Simulation summary

Calculations on the Ca–Ga pair (neutral atoms, isolated) (lowest-energy electronic solution found, vs. two non-interacting atoms) with scalar-relativistic CCSD(T) (remark: not checked against measurements) yield a pair potential V(r) at r = 0.2 Å of 11422.2 eV, a pair potential V(r) at r = 0.25 Å of 6964.5 eV, a pair potential V(r) at r = 0.3 Å of 4494.3 eV, a pair potential V(r) at r = 0.35 Å of 3063.0 eV, a pair potential V(r) at r = 0.4 Å of 2188.3 eV and a pair potential V(r) at r = 0.45 Å of 1603.1 eV.
With DFT-PBEsol, we obtain for the band of the twist of NH2 bonded to Hf and Si (the higher in wavenumber of 2 such; one mode per cell) at the reacting site after the step N-H* + HfCl4 → N-HfCl3* + HCl on α-cristobalite SiO2(101) at a coverage of 4.9 NH2 nm⁻² (cell area 1.6 nm²) (remark: not checked against measurements; one of several forms of this termination; the product may have lower forms) an IIR per cell (E ⊥ surface) of 7.9 km/mol.
With harmonic transition-state theory on rev-vdW-DF2, we obtain for the elementary step Hf(NH)I2* → HfI2* + NH* on HfN(100) with mixed Hf/N termination (remark: this method missed its lab check on barriers; the program warned about an electronic state) a log10(k1/s⁻¹), forward step, T = 200 °C of -10.0, a log10(k1/s⁻¹), forward step, T = 300 °C of -5.9, a log10(k1/s⁻¹), forward step, T = 400 °C of -3.0 and a log10(k_rev/s⁻¹) at 300 °C, per site at unit coverages of 8.1.
With PBE0-D3(BJ)//ωB97X-D3(BJ), we obtain for gaseous Cr(CO)5⁺ (doublet, cation of: pentacarbonylchromium) (remark: a ground state's spin is unsure) an electronic energy difference E(quartet) − E(doublet) of 0.03 eV.
With ωB97M-V//ωB97X-D3(BJ), we obtain for the gas-phase dissociation MoMeCl4⁺ (rearranged) → MoMeCl3 + Cl⁺ (remark: not checked against measurements) a dissociation energy (T = 0 K) of 7.02 eV.
Calculations on a Ta dopant on a B site in c-BN (neutral defect with 2 unpaired electrons, concentration 1 × 10²⁰ cm⁻³) with PBEsol (partly with r2SCAN force constants) + T-matrix and Boltzmann transport (remark: the same calculation in r2SCAN missed its lab check; leaves out scattering by the defect's spin or reorientation; rough, as a distortion around the defect is nearly unstable; the force constants are rough) yield a lattice thermal conductivity κL at 300 K in the mass-only approximation for defect scattering of 324 W m-1 K-1 and a κL (300 K, defect IFC perturbation only) of 281 W m-1 K-1.
Calculations on splitting of adsorbed cyclo[CH(SiI3)CHCHCHCH] into adsorbed Cp and adsorbed SiI3 on the Si-terminated (110) facet of Mo3Si with r2SCAN+rVV10//rev-vdW-DF2 (remark: not checked against measurements) yield a reaction energy with each species adsorbed separately of -0.60 eV.
Calculations on the abstraction reaction SiH(CH3)3 + O → Si(CH3)3 + OH in the gas phase with transition-state theory with Eckart tunneling on ωB97M-V//ωB97X-D3(BJ) (remark: a lower saddle may exist) yield a log10 per-collision reaction probability (HPL, 100 °C) of -1.3, a log10 per-collision reaction probability (HPL, 200 °C) of -1.5, a log10 per-collision reaction probability (HPL, 300 °C) of -1.6 and a log10 per-collision reaction probability (HPL, 400 °C) of -1.7.
With r2SCAN on HSE06 geometries, we obtain for B on Si's site next to B on Si's site in β-Si3N4 in P63/m (charge -1, spin 1/2, about Cs symmetry, nucleus: N with 1 B at 1.60 Å and 2 Si at 1.73 Å, 2.7 Å from the atom with the most spin, mean of 2 alike) (remark: in a test radical the isotropic part was over 25% off the all-electron value) an isotropic hyperfine parameter A_iso of ¹⁴N of 3.10 MHz and an axial part b of the ¹⁴N hyperfine interaction (A∥ = a_iso + 2b) of 1.11 MHz.
Calculations on the CH2C(C)NH2 adsorbate on the mixed molybdenum/nitrogen termination of beta-Mo2N(001) with r2SCAN+rVV10//rev-vdW-DF2 (remark: the same calculation in rev-vdW-DF2 missed its lab check; the program warned about an electronic state) yield a formation energy relative to CH4(g), NH3(g) and H2(g) of 2.10 eV.
With vdW-DF2, we obtain for CoCp2 adsorbed on TiN(111), with a full layer of O in the places of the next N, and H on one O in three (molecularly adsorbed at 1.08 per nm²) (remark: not checked against measurements; an idealized termination) an electronic adsorption energy ΔE_ads, exothermic negative of -0.80 eV.
Calculations on an As dopant on an O site in zincite (ZnO) (charge 0, spin 1/2, about Cs symmetry, nucleus: Zn with 3 O at 1.95 to 1.97 Å and 1 As at 2.33 Å, 2.33 Å from the atom with the most spin, mean of 2 alike) with PBEsol on HSE06 geometries yield an eQV_zz/h (⁶⁷Zn) of 14.5 MHz and an integrated spin magnetization in the atom's Voronoi volume of 0.049 electrons.
With optB88-vdW//rev-vdW-DF2, we obtain for the reaction Al(CH3)3* + MoO2F2* → Al(CH3)3F* + MoO2F* on Mo(110) (remark: this method puts whole depositions too far uphill) a reaction energy with each species adsorbed separately of -0.16 eV.
Calculations on the reaction Ru(dmpd)2* → Ru(CH3C(CH)CHC(CH2)CH3)(dmpd)* + H* on Ru(0001) (dmpd: 2,4-dimethylpentadienyl) with RPBE//rev-vdW-DF2 (remark: the barrier may be too low, as DFT didn't follow the whole path; no saddle, as the path falls straight to the products) yield a maximum energy along the proposed reaction path, relative to the gas-phase reactant of 1.52 eV.
Calculations on an F atom (bonded to Al, and to Cu of the surface) of intact adsorbed AlMe2F on bare (111)-oriented copper surface (at a coverage of 1.14/nm²) with r2SCAN ΔSCF on r2SCAN+rVV10 geometries (remark: not checked against measurements) yield a core-level F 1s binding-energy shift (relative to F bonded to Al in gaseous AlMe2F, after adding the adsorbate-free surface's work function) of -2.31 eV, an initial-state part of the F 1s shift (relative to F bonded to Al in gaseous AlMe2F, after adding the adsorbate-free surface's work function) of 0.78 eV and a final-state (screening) part of the F 1s shift (relative to F bonded to Al in gaseous AlMe2F, after adding the adsorbate-free surface's work function) of -3.09 eV.
Calculations on the removal of one surface atom as NH3(g) on initially bare AlN(10-10), after adsorbing 4.3 HBr per nm² (0.93 nm² cell) with HSE06//r2SCAN+rVV10 (remark: not checked against measurements; an upper bound) yield an energy of removal at the most favourable site found, using surface ligands where any are needed of 5.81 eV.